Computed values

* CuAgTlAlS4 in I-4: r2SCAN+D3(BJ) (remark: doubtful: it includes the strain energy of another functional's geometry) mixing enthalpy with respect to I-4 Ag2TlAlS4 and I-4 Cu2TlAlS4 -4.782 meV/atom